Calculated properties

Formula & Case & Theory & Remark & Result \\
\hline
gas-phase conversion of NiClF to NiF2 via protonolysis by HF with release of HCl & - & ωB97X-D3(BJ) & - & Ni-Cl distance (reacting bond in the first reactant) 2.05 Å; Ni-Cl Mayer bond order (reacting bond in the first reactant) 1.16; Hirshfeld charge on the Ni in the first reactant 0.49 e; H-F distance (reacting bond in the second reactant) 0.93 Å; H-F Mayer bond order (reacting bond in the second reactant) 0.97 \\
transition structure for the gas-phase insertion reaction between NiCl2 and SiCl2 to give Ni(SiCl3)Cl & via the spin-singlet route & ωB97X-D3(BJ) & spin-contaminated & Ni-Cl distance (breaking bond) 2.25 Å; Ni-Cl Mayer bond order (breaking bond) 0.61; Ni-Si distance (forming bond) 2.59 Å; Ni-Si Mayer bond order (forming bond) 0.34; Si-Cl distance (forming bond) 2.31 Å; Si-Cl Mayer bond order (forming bond) 0.66 \\